1. Y$_6$C$_2$Te$_3$S [C2/m]: r2SCAN mean atoms-in-molecules (AIM) charge on Y 1.76 e, mean atoms-in-molecules (AIM) charge on C -2.39 e, mean atoms-in-molecules (AIM) charge on Te -1.37 e, mean atoms-in-molecules (AIM) charge on S -1.63 e
2. RbCdRhF6 [Imma]: r2SCAN mean atoms-in-molecules (AIM) charge on Rb 0.95 e, mean atoms-in-molecules (AIM) charge on Cd 1.51 e, mean atoms-in-molecules (AIM) charge on Rh 1.68 e, mean atoms-in-molecules (AIM) charge on F -0.69 e
3. ScNiZnAl [F$\bar{4}$3m]: r2SCAN mean atoms-in-molecules (AIM) charge on Sc 1.45 e, mean atoms-in-molecules (AIM) charge on Ni -1.43 e, mean atoms-in-molecules (AIM) charge on Zn -0.91 e, mean atoms-in-molecules (AIM) charge on Al 0.89 e
4. Sr$_2$ZnGa [P4/mmm]: r2SCAN mean atoms-in-molecules (AIM) charge on Sr 1.26 e, mean atoms-in-molecules (AIM) charge on Zn -1.14 e, mean atoms-in-molecules (AIM) charge on Ga -1.37 e